DFT results

Task: estimate the r²SCAN+rVV10 result for the reaction O-Hf(C5H5)(NMe2)2* + H2O + H2O → O-Hf(C5H5)(NMe2)(OH)* + HNMe2 + H2O (co-reactant's ligand exchange; following O-H* + HfCp(NMe2)3 → O-Hf(C5H5)(NMe2)2* + HNMe2; the grafted Hf is bonded to one O of the surface) on α-cristobalite SiO2(101) surface with a single-silanol density of 4.9 nm⁻² (1.63 nm² cell) (remark: not checked against measurements).
Answer: co-adsorption energy of both molecules before reaction (negative if bound) -0.70 eV, reaction energy (from the separated reactants to the separated products) -0.51 eV, reaction energy (from the separated reactants to the separated products, at the best site found) -0.62 eV, reaction energy (from the separated reactants to the adsorbed products, before desorption) -1.49 eV and desorption energy of both gaseous products 0.98 eV